DFT results

- La/Cl co-substituted anatase TiO2 with 2 La on the Ti sublattice and 2 Cl on the O sublattice per 8 f.u., lowest arrangement found, stress-free, space group P-1, the ideal anatase cell's axes a ≤ b: PBEsol on r²SCAN+rVV10 geometries (remark: not checked against measurements; the anatase cell is probably only metastable; the anatase cell is partly reconstructed) mean Born effective charge of La along a 4.52 e, mean Born effective charge of La along b 4.38 e, mean Born effective charge of La along c 4.75 e, mean Born effective charge of Ti along a 5.13 e, mean Born effective charge of Ti along b 4.52 e, mean Born effective charge of Ti along c 4.62 e